{"formula": "Li₄CuF₅", "sg": "No. 139", "xc": "DFT (PBE)", "density of states N(E) averaged over approximately EF ± 0.2 eV [states/eV per atom]": 0.072}
{"formula": "PtNiGeSi", "sg": "No. 6", "xc": "DFT (r2SCAN)", "density of states N(E) averaged over approximately EF ± 0.2 eV [states/eV per atom]": 0.240}
{"formula": "LaNbSe₆", "case": "isolated sheet", "xc": "DFT (r2SCAN)", "density of states N(E) averaged over approximately EF ± 0.2 eV [states/eV per atom]": 0.280}
{"formula": "SnReSe₄", "sg": "No. 187", "case": "+3.6% shear deformation between [112̄0] and [11̄00]", "xc": "rev-vdW-DF2", "density of states N(E) averaged over approximately EF ± 0.2 eV [states/eV per atom]": 0.556, "strain energy per atom [meV atom⁻¹]": 1.683, "shear stress component [GPa]": 0.718}
{"formula": "CsTi₂P₂", "sg": "No. 139", "xc": "DFT (PBEsol)", "density of states N(E) averaged over approximately EF ± 0.2 eV [states/eV per atom]": 0.633}
{"formula": "WReTe₄", "sg": "No. 187", "case": "at 0.5 GPa", "xc": "DFT (r2SCAN)", "density of states N(E) averaged over approximately EF ± 0.2 eV [states/eV per atom]": 0.298, "degree of spin polarisation around EF [%]": 80.16, "highest spin moment of any atom [Bohr magnetons]": 0.861}
{"formula": "L12 Pt₃In", "sg": "No. 221", "xc": "DFT (PBE)", "density of states N(E) averaged over approximately EF ± 0.2 eV [states/eV per atom]": 0.778, "average vF [10⁵ m/s]": 3.844}
{"formula": "InB₂Sb₃", "sg": "No. 44", "xc": "DFT (PBE)", "density of states N(E) averaged over approximately EF ± 0.2 eV [states/eV per atom]": 0.104}